DFT results

LaNbO3 (Pnma), (011) surface | r2SCAN meta-GGA | surface energy 1.08 J/m2
CaO (P6₃/mmc) | r2SCAN meta-GGA | bulk modulus 114 GPa; vs experiment: CaO (lime, Fm-3m): bulk modulus 111 GPa (298 K, isothermal)
BiInTeO6 (P312) | G0W0 with spin-orbit coupling | theoretical band gap 3.30 eV
Sc9Hg4B16 (P-6m2) | r2SCAN meta-GGA | density 6.39 g/cm³ | energy above competing phases 19 meV/atom | cohesive energy 5.50 eV/atom | states at Fermi level 0.34 per eV per atom